Ta3Be16C10 in #123
functional: r2SCAN
bulk modulus K: 232 GPa

LaTi3O6 in C2/c
functional: r2SCAN+U
V/N: 12.1 Å3/atom

TiTaS6 in #2
functional: r2SCAN
calculated minimum direct energy gap: 0.34 eV
calculated band gap in the presence of spin-orbit coupling: 0.27 eV

Ba3RuP3 in P1
functional: r2SCAN
E_form: -1.13 eV/atom

Y2CoTi2N5 in P-1
functional: r2SCAN
V/N: 11.3 Å3/atom

RuNb2O6 in P21212
functional: r2SCAN
total magnetic moment per atom: 0.00 Bohr magnetons per atom

Mg3ScAlN4 in #166
functional: r2SCAN
calculated minimum direct energy gap: 2.48 eV

MnRuO3(SO4) in #36
functional: r2SCAN+U+rVV10
remark: the magnetic order is undecided
total magnetic moment per atom: 0.30 Bohr magnetons per atom

As2Se3 in #12
functional: r2SCAN
E_form: -0.11 eV/atom
experiment: As2Se3 (phase not stated): formation enthalpy = -102.51 kJ/mol (single crystal, 298.15 K)

BaInReO6 in #188
functional: r2SCANh
calculated minimum direct energy gap: 2.82 eV
calculated band gap in the presence of spin-orbit coupling: 2.56 eV
density ρ: 6.22 g/cm³
decomposition energy ΔE_d (compound minus competing phases): 104 meV atom⁻¹

Mn2GeSi in #4
functional: r2SCAN
density ρ: 6.92 g/cm³
decomposition energy ΔE_d (compound minus competing phases): 112 meV atom⁻¹
crystal binding energy relative to isolated atoms: 3.92 eV/atom
electronic DOS g(E_F): 0.35 per eV per atom

SrLaYBiSe6 in #14
functional: r2SCAN
V/N: 27.8 Å3/atom

Mn2Ga in I4/mmm
functional: PBEsol
G: 102 GPa
modulus of elasticity: 261 GPa

SrZnAl2S5 in #4
functional: r2SCAN
E_form: -1.46 eV/atom

Fe6In7GaO21 in P21/m
functional: r2SCAN+U
bulk modulus K: 189 GPa

BaSr2Tc3O9 in #194
functional: HSE06
total magnetic moment per atom: 0.00 Bohr magnetons per atom

Ta2SbO7 in #1
functional: r2SCAN+rVV10
density ρ: 8.09 g/cm³
decomposition energy ΔE_d (compound minus competing phases): 10 meV atom⁻¹
crystal binding energy relative to isolated atoms: 6.60 eV/atom

ScCr2Co in #99
functional: r2SCAN
maximum local moment m_max: 3.08 μB
magnetisation μ_0M: 0.00 T
spin polarization ratio at the Fermi energy (absolute value): 0.00 %

BaAuInO4 in #81
functional: r2SCAN
total magnetic moment per atom: 0.00 Bohr magnetons per atom

Al2VO4 in P-3m1
functional: r2SCAN+U
maximum local moment m_max: 2.07 μB
magnetisation μ_0M: 0.00 T
energy of the lowest non-ferromagnetic order relative to the ferromagnetic state: -312 meV per magnetic atom

AgCuO2 in #5
functional: r2SCAN+U
maximum local moment m_max: 0.60 μB
magnetisation μ_0M: 0.00 T

Fe3CoB3 in #141
functional: r2SCAN
remark: the magnetic order is undecided
total magnetic moment per atom: 1.03 Bohr magnetons per atom

FeBrCl2 in #15, (010) face
functional: r2SCAN+U+rVV10
γ_surf: 0.11 J/m^2

CsTlCrGeBr6 in #87
functional: r2SCAN+rVV10
E_form: -1.08 eV/atom

FePt2Cu in P4/mmm
functional: r2SCAN
G: 87 GPa
modulus of elasticity: 232 GPa

Fe(OH)3·H2O in #146
functional: r2SCAN+U+rVV10
energy lowering from the trial's own spin structure to the most stable one found, whether collinear or non-collinear: 11.4 meV per magnetic atom
noncollinear stabilization energy with the crystal structure held fixed: 12.2 meV per magnetic atom
spin-spin angle θ_ij of the nearest noncollinear pair: 120 degrees
noncollinear stabilization energy relative to the most stable collinear configuration: 11.4 meV per magnetic atom
noncoplanar stabilization energy relative to the most stable coplanar or collinear spin configuration: 0.0 meV per magnetic atom
stabilization energy of the lowest collinear or noncollinear state relative to the ferromagnet: 94 meV per magnetic atom

Co2Zr2TaN5 in #7
functional: r2SCAN
V/N: 11.2 Å3/atom

Co2NiPt in #40
functional: r2SCAN
G: 86 GPa
modulus of elasticity: 229 GPa

LiCrHP2O7 in #2
functional: r2SCAN+U
maximum local moment m_max: 3.11 μB
magnetisation μ_0M: 0.00 T
energy of the lowest non-ferromagnetic order relative to the ferromagnetic state: -2 meV per magnetic atom

WMoS8 in #1
functional: r2SCAN+rVV10
V/N: 23.1 Å3/atom

Ca3RuO5 in #14
functional: r2SCAN
V/N: 13.4 Å3/atom

cubic spinel CdCr2O4
functional: r2SCAN+U
calculated minimum direct energy gap: 2.61 eV